Co5Pd in C2/m, #12 by DFT-r2SCAN => Co 3d orbital occupancy per atom 7.7, cobalt 3d band centre (filled states only, Fermi level at zero) -2.88 eV, Pd 4d orbital occupancy per atom 9.3, palladium 4d band centre (filled states only, Fermi level at zero) -3.97 eV
C6H6CdN10O2S in P-1, #2 by r2SCAN+rVV10 => average net Bader charge per Cd atom 1.31 e, average net Bader charge per C atom 0.62 e, average net Bader charge per O atom -1.35 e, average net Bader charge per N atom -0.70 e, average net Bader charge per H atom 0.16 e, average net Bader charge per S atom 3.71 e